DFT results

DD-PBE0 on HSE06 geometries gives a manganese-for-hafnium substitution in zircon-type hafnium orthosilicate (charge +2, spin 5/2, about Cs symmetry, nucleus: O with 1 Si at 1.72 Å and 1 Mn at 2.07 Å, 2.07 Å from the atom with the most spin) an isotropic ¹⁷O hyperfine coupling a of -29.2 MHz, an axial ¹⁷O hyperfine coupling b (A∥ = a + 2b) of 9.94 MHz and a net spin on the atom (in its Voronoi cell) of 0.603 electrons.
r²SCAN on HSE06 geometries predicts that the zinc-copper pair (Zn(Al)–Cu(i)) in α-aluminium oxide in R-3c (charge +1, spin 1/2, about C1 symmetry, nucleus: O with 3 Al at 1.84 to 1.96 Å, 1 Cu at 2.09 Å and 1 Zn at 2.11 Å, 2.09 Å from the atom with the most spin) (remark: in a test radical the isotropic part was over 25% off the all-electron value) has an isotropic ¹⁷O hyperfine coupling a of 4.74 MHz and an axial ¹⁷O hyperfine coupling b (A∥ = a + 2b) of -0.53 MHz.
PBEsol on HSE06 geometries gives a scandium-for-zirconium substitution in m-zirconium oxide (charge +1, spin 1, about C1 symmetry, nucleus: O with 3 Zr at 2.06 to 2.14 Å, 2.73 Å from the atom with the most spin) (remark: a lower, rearranged state exists) an isotropic ¹⁷O hyperfine coupling a of -1.66 MHz, an axial ¹⁷O hyperfine coupling b (A∥ = a + 2b) of -4.95 MHz, a quadrupole coupling eQVzz/h of ¹⁷O of 0.93 MHz and a net spin on the atom (in its Voronoi cell) of 0.064 electrons.
DD-PBE0 on HSE06 geometries predicts that a cobalt-for-titanium substitution in rutile titania (charge -1, spin 2, about D2h symmetry, nucleus: O with 3 Ti at 1.94 to 1.99 Å, 4.5 Å from the atom with the most spin, mean of 2 alike) (remark: the ground state is unsure) has an isotropic ¹⁷O hyperfine coupling a of -0.42 MHz, an axial ¹⁷O hyperfine coupling b (A∥ = a + 2b) of -0.23 MHz and a net spin on the atom (in its Voronoi cell) of 0.005 electrons.
r²SCAN on HSE06 geometries gives the copper-sulfur pair (Cu(Zn)–S(O)) in wurtzite zinc(II) oxide (charge 0, spin 1/2, about Cs symmetry, nucleus: O with 1 Cu at 1.91 Å and 3 Zn at 1.96 to 1.98 Å, 1.91 Å from the atom with the most spin, mean of 2 alike) (remark: in a test radical the isotropic part was over 25% off the all-electron value) an isotropic ¹⁷O hyperfine coupling a of -25.1 MHz and an axial ¹⁷O hyperfine coupling b (A∥ = a + 2b) of -15.2 MHz.
r²SCAN on HSE06 geometries gives the sulfur-tin pair (S(O)–Sn(Hf)) in monoclinic hafnium dioxide in P2_1/c (charge -1, spin 1/2, on the O site with 3 Hf at a mean 2.08 Å, about C1 symmetry, nucleus: O with 3 Hf at 2.14 to 2.22 Å, 1 Sn at 2.20 Å and 1 O at 2.46 Å, 2.2 Å from the atom with the most spin) (remark: this charge is never the stable one; in a test radical the isotropic part was over 25% off the all-electron value) an isotropic ¹⁷O hyperfine coupling a of -122 MHz and an axial ¹⁷O hyperfine coupling b (A∥ = a + 2b) of -12.4 MHz.
r²SCAN on HSE06 geometries gives the aluminum-lithium pair (Al(Zn)–Li(Zn)) in InGaZnO4 (IGZO) in P2/m (Ga and Zn ordered in rows, charge +1, spin 1/2, about C1 symmetry, nucleus: O with 1 Ga at 1.92 Å, 1 Li at 2.01 Å and 1 Zn at 2.04 Å, with the most spin) (remark: in a test radical the isotropic part was over 25% off the all-electron value) an isotropic ¹⁷O hyperfine coupling a of -90.8 MHz and an axial ¹⁷O hyperfine coupling b (A∥ = a + 2b) of -111 MHz.
r²SCAN on HSE06 geometries predicts that a cadmium-for-indium substitution in bixbyite indium sesquioxide (charge +1, spin 1, on the In site with 6 O at a mean 2.19 Å, about C2 symmetry, nucleus: O with 3 In at 2.19 to 2.29 Å and 1 Cd at 2.36 Å, with the most spin, mean of 2 alike) (remark: a lower, rearranged state exists; in a test radical the isotropic part was over 25% off the all-electron value) has an isotropic ¹⁷O hyperfine coupling a of -28.0 MHz and an axial ¹⁷O hyperfine coupling b (A∥ = a + 2b) of -35.8 MHz.
r²SCAN on HSE06 geometries gives the aluminum-lanthanum pair (Al(Hf)–La(Zr)) in ordered Hf0.5Zr0.5O2 in Pc (polar orthorhombic phase, Hf and Zr in alternate (001) planes, charge -1, spin 1/2, about C1 symmetry, nucleus: O with 1 Al at 1.87 Å, 1 O at 2.11 Å, 1 Zr at 2.14 Å and 1 La at 2.50 Å, with the most spin) (remark: this charge is never the stable one; in a test radical the isotropic part was over 25% off the all-electron value) an isotropic ¹⁷O hyperfine coupling a of -79.9 MHz and an axial ¹⁷O hyperfine coupling b (A∥ = a + 2b) of -75.1 MHz.
PBEsol on HSE06 geometries gives the magnesium-gallium pair (Mg(Ga)–Ga(i)) in β-gallia in C2/m (charge +1, spin 1/2, on the Ga site with 6 O at a mean 2.00 Å, about C1 symmetry, nucleus: O with 3 Ga at 1.85 to 1.97 Å, 2.94 Å from the atom with the most spin) (remark: this charge is never the stable one) an isotropic ¹⁷O hyperfine coupling a of -79.2 MHz, an axial ¹⁷O hyperfine coupling b (A∥ = a + 2b) of -10.4 MHz, a quadrupole coupling eQVzz/h of ¹⁷O of 5.68 MHz and a net spin on the atom (in its Voronoi cell) of 0.075 electrons.
DD-PBE0 on HSE06 geometries gives Os on Si's site in α-quartz SiO2 in P3221 (charge +2, spin 1, about C2 symmetry, nucleus: O with 2 Si at 1.58 to 1.63 Å, 4.1 Å from the atom with the most spin, mean of 2 alike) (remark: the ground state is unsure) an isotropic ¹⁷O hyperfine coupling a of -0.72 MHz, an axial ¹⁷O hyperfine coupling b (A∥ = a + 2b) of -0.39 MHz, a quadrupole coupling eQVzz/h of ¹⁷O of -5.35 MHz and a net spin on the atom (in its Voronoi cell) of 0.003 electrons.
r²SCAN on HSE06 geometries predicts that the boron-boron pair (B(Mg)–B(Mg)) in rocksalt magnesia (charge +1, spin 1/2, about C2 symmetry, nucleus: O with 1 B at 1.49 Å and 5 Mg at 2.10 to 2.38 Å, 1.49 Å from the atom with the most spin, mean of 2 alike) (remark: this charge is never the stable one; in a test radical the isotropic part was over 25% off the all-electron value) has an isotropic ¹⁷O hyperfine coupling a of -27.4 MHz and an axial ¹⁷O hyperfine coupling b (A∥ = a + 2b) of -9.83 MHz.
r²SCAN on HSE06 geometries predicts that a vanadium-for-lanthanum substitution in A-lanthanum(III) oxide (charge 0, spin 1, about C3v symmetry, nucleus: O with 1 V at 1.97 Å and 3 La at 2.36 Å, 1.97 Å from the atom with the most spin) (remark: in a test radical the isotropic part was over 25% off the all-electron value) has an isotropic ¹⁷O hyperfine coupling a of -2.50 MHz and an axial ¹⁷O hyperfine coupling b (A∥ = a + 2b) of 2.37 MHz.
PBEsol on HSE06 geometries gives Rh on Sn's site in rutile SnO2 in P42/mnm (charge 0, spin 1/2, about D2h symmetry, nucleus: O with 1 Rh at 2.01 Å and 2 Sn at 2.06 to 2.07 Å, 2.01 Å from the atom with the most spin, mean of 4 alike) an isotropic ¹⁷O hyperfine coupling a of -1.66 MHz, an axial ¹⁷O hyperfine coupling b (A∥ = a + 2b) of -6.60 MHz, a quadrupole coupling eQVzz/h of ¹⁷O of 7.14 MHz and a net spin on the atom (in its Voronoi cell) of 0.038 electrons.
r²SCAN on HSE06 geometries gives the fluorine-yttrium pair (F(O)–Y(Zr)) in zircon (ZrSiO4) (charge +1, spin 1/2, about C1 symmetry, nucleus: O with 1 Si at 1.67 Å, 1 Zr at 2.20 Å and 1 Y at 2.62 Å, with the most spin) (remark: in a test radical the isotropic part was over 25% off the all-electron value) an isotropic ¹⁷O hyperfine coupling a of -64.6 MHz and an axial ¹⁷O hyperfine coupling b (A∥ = a + 2b) of -68.9 MHz.